trigonal HfZrCN (P3m1), Mo-on-Hf substitution (next to 6 C), 1 in every 8 substituted
functional: DFT (PBEsol)
ΔE_sub: 1.40 eV

rhombohedral Na2ScO6I(11-20) slab (R-3), thickness t = 11.0 Å
functional: DFT (r2SCAN)
ionization energy: 6.49 eV

triclinic AuSbS2 (P-1), neutral S monovacancy (2-fold site), cell size N_atoms = 32
functional: DFT (PBEsol)
mean radial displacement of the defect's first coordination shell (positive outward): -0.277 Å
largest host-atom relaxation distance: 0.649 Å

orthorhombic Mo3GeSi5(010) slab (Imm2), thickness t = 4.8 Å
functional: DFT (r2SCAN)
electron work function: 4.82 eV

ThCr2Si2-type BaRh2As2(101) slab, thickness t = 7.7 Å
functional: WC
calculated bandgap: 0.00 eV

rhombohedral IrPt3Sb8 (R-3), Bi-on-Sb substitution (next to 3 Pt and 1 Sb), 6.25% Bi doping
functional: DFT (PBEsol)
D(E) averaged from about 0.4 eV below to about 0.4 eV above EF: 0.390 states/eV per atom

FeIn2S4 (I-42m)
functional: DFT (PBEsol)
softest optical mode frequency at q = 0 (negative if unstable): 73.23 cm^-1

tetragonal Sr2FeReO6 (I4/m), Ba-on-Sr substitution, 1 in every 6 substituted
functional: hybrid DFT (HSE06)
remark: doubtful
net spin magnetic moment per cell: 9 Bohr magnetons
maximum site-projected spin moment: 4.100 Bohr magnetons

rhombohedral La2FeSnO6 (R-3), neutral Fe on the La site, 40 atoms per supercell, pure elements as reference
functional: r2SCAN+rVV10
remark: not the ground state; doubtful: the run may have ended in a false, metastable or unconverged electronic or spin state
E_form: 6.36 eV

hexagonal CrRh2(0001) slab (P63/mmc), thickness t = 6.4 Å
functional: DFT (r2SCAN)
γ_surf: 1.52 J/m2

hexagonal ordered Hf0.5Zr0.5B2(11-20) slab (P6/mmm), thickness t = 4.7 Å
functional: WC
remark: doubtful: it includes the strain energy of another functional's geometry
γ_surf: 3.69 J/m2

monoclinic HgZn5Se3Te3 (Cm), Bi-on-Te substitution (site 2 of 3), 1 in every 9 substituted
functional: DFT (PBEsol)
calculated ε(lowest unoccupied) − ε(highest occupied): 0.000 eV